First-principles data

Ba₂CaMoO₆ (#12) was studied in DFT-r2SCAN, where its m*_DOS (electrons) equals 1.9 m_0, its conduction band effective density of states Nc at 300 K equals 6.5e+19 cm⁻³, its energy difference between the first and second conduction bands equals 0.77 eV, its mh* equals 3.2 m_0, its valence-band density-of-states effective mass equals 11 m_0 and its effective density of states in the valence band at 300 K equals 9.4e+20 cm⁻³.
BaTe₃O₈ (#15) was studied in DFT-r2SCAN, where its m*_DOS (electrons) equals 1.1 m_0, its conduction band effective density of states Nc at 300 K equals 2.8e+19 cm⁻³, its energy difference between the first and second conduction bands equals 0.10 eV, its mh* equals 3.1 m_0, its valence-band density-of-states effective mass equals 4.5 m_0 and its effective density of states in the valence band at 300 K equals 2.4e+20 cm⁻³.
Within DFT-r2SCAN, NaGeSbO₅ (#33) is found to have a m*_DOS (electrons) of 0.39 m_0, a conduction band effective density of states Nc at 300 K of 6.2e+18 cm⁻³, an energy difference between the first and second conduction bands of 0.92 eV, a mh* of 11 m_0, a valence-band density-of-states effective mass of 15 m_0 and an effective density of states in the valence band at 300 K of 1.5e+21 cm⁻³.
Within r2SCAN+rVV10, Rb₂DyBiSe₄ (#10) is found to have a m*_DOS (electrons) of 0.48 m_0, a conduction band effective density of states Nc at 300 K of 8.4e+18 cm⁻³, an energy difference between the first and second conduction bands of 0.62 eV, a mh* of 0.87 m_0, a valence-band density-of-states effective mass of 1.7 m_0 and an effective density of states in the valence band at 300 K of 5.7e+19 cm⁻³.